{"formula": "FeSn2", "sg": "I4/mcm", "case": "Ir substituting for Fe, 1 in 8", "xc": "r2SCAN", "remark": "not the ground state", "energy of substitution [eV]": -1.0}
{"formula": "Au2Ca2GaMg3", "sg": "Cm, #8", "xc": "HSE06", "density of states within about 0.4 eV of the Fermi energy [states/eV per atom]": 0.402}
{"formula": "(101) SSc2 surface", "sg": "P4/nmm, #129", "case": "10.1 Å thick film", "xc": "MS-PBEl", "WF [eV]": 3.3}
{"formula": "(010) C2GeSi3 surface", "sg": "Cm, #8", "case": "6.2 Å thick film", "xc": "r2SCAN", "WF [eV]": 4.6}
{"formula": "Ba2CrO6Zr", "sg": "I4/mmm, #139", "case": "neutral Ba vacancy, 30 atoms/cell", "xc": "PBEsol", "density of states within about 0.4 eV of the Fermi energy [states/eV per atom]": 0.332, "spin polarization P close to the Fermi level [%]": 97.25, "total spin moment ms of the cell [Bohr magnetons]": 4, "largest single-site spin moment (m_max) [Bohr magnetons]": 1.403}
{"formula": "Ba2Au3AgGa4", "sg": "C222", "case": "La substituting for Ba, 1 in 6", "xc": "PBEsol", "density of states within about 0.4 eV of the Fermi energy [states/eV per atom]": 0.537}
{"formula": "(001) CaO6V2 surface", "sg": "C2/c, #15", "case": "11.1 Å thick film", "xc": "HSE06", "theoretical band gap [eV]": 4.3}
{"formula": "CaPtRuSi2", "sg": "I-4m2, #119", "case": "Ga substituting for Si, 1 of 10 replaced", "xc": "r2SCAN", "energy of substitution [eV]": 0.6}
{"formula": "Cs2P2Ti", "sg": "Ibam, #72", "case": "neutral Cs vacancy, 30 atoms/cell", "xc": "r2SCAN", "average outward relaxation of the first-neighbor shell around the defect [angstrom]": -0.067, "maximum host-atom displacement [angstrom]": 0.503}
{"formula": "HfNTi4", "sg": "P-1, #2", "case": "neutral Ti vacancy (13-fold site), 36-atom supercell, elemental reference states", "xc": "rev-vdW-DF2", "remark": "doubtful: it includes the strain energy of another functional's geometry", "energy of formation [eV]": 3.1}
{"formula": "NbO4Ru", "sg": "I4_1md, #109", "xc": "HSE06", "magnetic moment [Bohr magnetons per atom]": 0.2}
{"formula": "Pb2STe", "sg": "Pmmm, #47", "xc": "PBEsol", "cell volume per atom [Å³/atom]": 30}